| formula | method | remark | thermal conductivity (Allen-Feldman, 600 K) [W/(m K)] |
|---|---|---|---|
| amorphous C42Si35H23 at 2.383 g/cm³ | r2SCAN+rVV10 | a learned potential made the glass; this method failed its lab check; its conductivities tend to be low | 1.25 |
| amorphous Ge29As22Se27S22 | r2SCAN+rVV10 | a learned potential made the glass; this method failed its lab check; its conductivities tend to be low | 0.174 |
| amorphous Ta31Hf28Ti21Ge20 oxide | r2SCAN+rVV10 | a learned potential made the glass; this method failed its lab check; its conductivities tend to be low | 0.839 |
| non-crystalline Sr14.1Ta11.2Zr10.8O63.8 | r2SCAN+rVV10 | a learned potential made the glass; this method failed its lab check; its conductivities tend to be low | 0.757 |